DFT results

Crystal, Symmetry, Theory, Mean Bader effective charge QB of Ta [e], Mean Bader effective charge QB of Se [e], Mean Bader effective charge QB of S [e]
Ta2Se3S, No. 187, r2SCAN+rVV10, 1.70, -0.81, -0.97